{"compound": "FrHPo", "space_group": "Amm2", "system": "(010) surface, 6.2 Å film", "method": "HISS", "surface energy [J/m2]": 0.15}
{"compound": "Bi2Sn2Cu3Au (11-20)", "space_group": "No. 156", "system": "8.6 Å thick", "method": "HSE06 hybrid DFT", "remark": "doubtful: it includes the strain energy of another functional's geometry", "surface energy [J/m2]": 0.65}
{"compound": "Y2CaO2 (101)", "space_group": "No. 139", "system": "11.3 Å thick", "method": "HSE06 hybrid DFT", "remark": "doubtful: it includes the strain energy of another functional's geometry", "surface energy [J/m2]": 0.76}
{"compound": "Pd2La2Mg3 (100)", "space_group": "No. 12", "system": "14.4 Å thick", "method": "mBEEF", "remark": "doubtful: it includes the strain energy of another functional's geometry", "surface energy [J/m2]": 0.97}
{"compound": "Al2GaIn2As5 (010)", "space_group": "No. 44", "system": "4.1 Å thick", "method": "PET-OMAD-S (machine-learned potential)", "surface energy [J/m2]": 0.56}
{"compound": "Np2NSb (11-20)", "space_group": "No. 166", "system": "6.7 Å thick", "method": "DFT-LDA", "remark": "doubtful: it includes the strain energy of another functional's geometry", "surface energy [J/m2]": 1.40}
{"compound": "Mo5Sc (100)", "space_group": "No. 12", "system": "9.6 Å thick", "method": "DFT (PBEsol)", "surface energy [J/m2]": 3.35}
{"compound": "In2Mg2Ca3 (100)", "space_group": "No. 71", "system": "9.3 Å thick", "method": "DFT (PBEsol)", "surface energy [J/m2]": 0.66}